Simulation summary

Crystal & Space group & System & Method & Remark & Result & measured \\
\hline
GaNbC2 & P63mc & - & DFT-PBE & doubtful: the gap is so narrow that the bands may be inverted & reciprocal of the direction-averaged inverse hole effective mass 0.762 m₀ & - \\
In$_{3}$GaSe$_{3}$S & P3m1 & - & PBE+D3(BJ) & - & reciprocal of the direction-averaged inverse hole effective mass 0.152 m₀; VRH shear modulus G 16.75 GPa; VRH Young's modulus 42.05 GPa; single-crystal elastic constant C11 71.58 GPa; single-crystal elastic constant C12 23.20 GPa & - \\
ScGa$_{3}$O$_{6}$ & P-3m1 & on the lattice of ScIn3O6 & r²SCAN+rVV10 & doubtful & reciprocal of the direction-averaged inverse hole effective mass 1.849 m₀ & - \\
LaYLu$_{2}$O$_{6}$ & R32 & at 8 GPa & DFT-r2SCAN & - & reciprocal of the direction-averaged inverse hole effective mass 0.968 m₀ & - \\
Na$_{2}$Mn$_{2}$AsSb & P4mm & +2.4% uniaxial strain along [110], other dimensions held & DFT-PBEsol & doubtful: the gap is so narrow that the bands may be inverted & reciprocal of the direction-averaged inverse hole effective mass 0.442 m₀ & - \\
alpha-NaAlO$_{2}$ & - & -2.4% biaxial strain in the (0001) plane & DFT-PBEsol & doubtful & reciprocal of the direction-averaged inverse hole effective mass 1.025 m₀ & - \\
4H-SiC & P63mc & - & DFT (LDA) & - & reciprocal of the direction-averaged inverse hole effective mass 0.645 m₀ & hole mass 1 m_e (4H, density-of-states) \\
GaAlN$_{2}$ & P3m1 & +2% biaxial strain in the (0001) plane & GLLB-SC & - & reciprocal of the direction-averaged inverse hole effective mass 0.626 m₀ & - \\
SrSc$_{2}$B$_{2}$O$_{7}$ & R32 & on the lattice of BaSc2B2O7 & DFT-r2SCAN & doubtful & reciprocal of the direction-averaged inverse hole effective mass 5.315 m₀ & - \\
InGaZnO4 & R3m & +1.5% uniaxial strain along [0001] & DFT-PBE & - & reciprocal of the direction-averaged inverse hole effective mass 1.086 m₀ & - \\
In$_{2}$Ga$_{2}$SSe$_{3}$ & P3m1 & - & PBE+D4 & - & reciprocal of the direction-averaged inverse hole effective mass 0.190 m₀ & - \\
NaBiSe2 & R3m & - & DFT-PBEsol & - & reciprocal of the direction-averaged inverse hole effective mass 0.358 m₀ & - \\